## claudetite (As$_{2}$O$_{3}$)
HSE06 results
theoretical band gap: 5.0 eV
measured: band gap = 4.0 eV (monoclinic)

## Ba$_{2}$OSe [P4/nmm, tetragonal]
HSE06 results
theoretical smallest direct band-gap energy E$_{g}$,dir: 3.07 eV

## NaCuF4 [P21/c]
r2SCAN results
theoretical band gap: 1.2 eV

## VPO4·H2O [C2/c]
r2SCAN+rVV10 results
theoretical band gap: 1.1 eV